At the r²SCAN on HSE06 geometries level, Mg on Si's site next to N on C's site in 4H-SiC (space group P63mc) (4H polytype, charge 0, spin 1/2, on the hexagonal site of C and the quasi-cubic site of Si, about C1 symmetry, nucleus: C with 3 Si at 1.85 to 1.87 Å and 1 Mg at 2.18 Å, with the most spin) (remark: in a test radical the isotropic part was over 25% off the all-electron value) shows a carbon-13 contact hyperfine coupling of 75.4 MHz and a b(¹³C) (where A∥ = a + 2b) of 48.3 MHz.